KScIn<sub>2</sub>Br<sub>6</sub> (R3) by DFT (PBEsol) → Debye temperature Θ<sub>D</sub> from the average sound velocity 93.03 K
Ni<sub>3</sub>Sb (I4/mmm) by DFT (PBEsol) → Debye temperature Θ<sub>D</sub> from the average sound velocity 354.4 K
Y<sub>2</sub>Ir<sub>2</sub>Cu (Immm) by HSE06 hybrid DFT → Debye temperature Θ<sub>D</sub> from the average sound velocity 239.7 K
Rb2LiAgThO4 (Cm) by MACE-MPA-0 (machine-learned potential) → Debye temperature Θ<sub>D</sub> from the average sound velocity 179.7 K
Ga<sub>3</sub>Al<sub>2</sub>As<sub>4</sub>Sb (Imm2) by PET-OMat-S (machine-learned potential) → Debye temperature Θ<sub>D</sub> from the average sound velocity 317.5 K
HfMgAl<sub>2</sub> (P4/mmm) by DFT (PBEsol) → Debye temperature Θ<sub>D</sub> from the average sound velocity 432.9 K
RbScPH (P6<sub>3</sub>mc) by DFT (PBEsol) → Debye temperature Θ<sub>D</sub> from the average sound velocity 245.4 K
MgGa2Se2Te2 (C2) by MACE-MPA-0 (machine-learned potential) → Debye temperature Θ<sub>D</sub> from the average sound velocity 203.5 K
HfZrCN (P4/mmm) by DFT-LDA → Debye temperature Θ<sub>D</sub> from the average sound velocity 636.0 K
RbNaMg<sub>2</sub>P<sub>2</sub> (P4mm) by DFT (PBEsol) → Debye temperature Θ<sub>D</sub> from the average sound velocity 288.4 K
AuAlS<sub>2</sub> (C2) by DFT (PBEsol) → Debye temperature Θ<sub>D</sub> from the average sound velocity 209.9 K, directionally averaged hole effective mass (harmonic mean) 0.394 mₑ
SrAlGaTe4 (I222) by SevenNet-0 (machine-learned potential) → Debye temperature Θ<sub>D</sub> from the average sound velocity 153.2 K
SrCaS2 (R-3m) by DFT (PBEsol) → Debye temperature Θ<sub>D</sub> from the average sound velocity 386.0 K
Li<sub>2</sub>ZnCl<sub>2</sub>Br<sub>2</sub> (Cmmm) by HSE06 hybrid DFT → Debye temperature Θ<sub>D</sub> from the average sound velocity 225.1 K
Be<sub>4</sub>ZnSe<sub>5</sub> (R3m) by DFT (PBEsol) → Debye temperature Θ<sub>D</sub> from the average sound velocity 398.0 K
PdAg<sub>4</sub>Sn (C2/m) by DFT (PBEsol) → Debye temperature Θ<sub>D</sub> from the average sound velocity 219.6 K
Ga<sub>6</sub>AsSb<sub>5</sub> (Pmm2) by PET-MAD-S 1.6 (machine-learned potential) → Debye temperature Θ<sub>D</sub> from the average sound velocity 260.9 K
Hf<sub>2</sub>WAu (P4/mmm) by HSE12s → Debye temperature Θ<sub>D</sub> from the average sound velocity 228.8 K
MgLaCuZn (F-43m) by DFT (PBEsol) → Debye temperature Θ<sub>D</sub> from the average sound velocity 254.7 K
SrIrNiZn (R3m) by DFT (PBEsol) → Debye temperature Θ<sub>D</sub> from the average sound velocity 244.5 K
TiAl<sub>2</sub>Si (Cmcm) by DFT (PBEsol) → Debye temperature Θ<sub>D</sub> from the average sound velocity 555.1 K
K<sub>2</sub>Pd<sub>3</sub>Te<sub>4</sub> (Fmmm) by PET-OMAD-S (machine-learned potential) → Debye temperature Θ<sub>D</sub> from the average sound velocity 123.5 K
V<sub>2</sub>Al<sub>3</sub>Zn<sub>3</sub> (C222) by r2SCAN meta-GGA (remark: doubtful) → Debye temperature Θ<sub>D</sub> from the average sound velocity 495.3 K
NiCuAl (Cmcm) by HSE06 hybrid DFT → Debye temperature Θ<sub>D</sub> from the average sound velocity 458.6 K